TeO2 [I-42d], (310)-oriented surface by r2SCAN+rVV10 -> γ_surf 0.49 J/m²